Simulation summary

When substitutional germanium on the silicon site (5-fold site) in tetragonal YIrSi3 (I4mm) (site fraction 1/15) is calculated with PET-OMat-S (machine-learned potential), the substitution energy E_sub is 0.33 eV. We ran PBEsol+SOC on Pb substituting for Al (8-fold site) in RhCo2NiAl4 (R-3m) (6.25% Pb) and found that its DOS near E_F (about ±0.4 eV) is 0.515 states/eV per atom, its net spin magnetisation per cell is 5.285 μB, its largest single-site spin moment (m_max) is 0.545 μB and its largest single-atom μ_orb (magnitude) is 0.033 μB. When the (001) surface of RuZnO4 (P2/c) (10.0 Å film) is calculated with DFT-LDA, the WF is 6.41 eV. When substitutional ruthenium on the molybdenum site in trigonal MoN (P3m1) (site fraction 1/18) is calculated with DFT (r2SCAN), the unit-cell parameter a is 2.861 Å, the unit cell dimension c is 2.854 Å, the doped-site bond distance d_avg, averaged over the 6 nearest neighbours is 2.317 Å and the atomic volume change ΔΩ/Ω_0 is 0.379 %.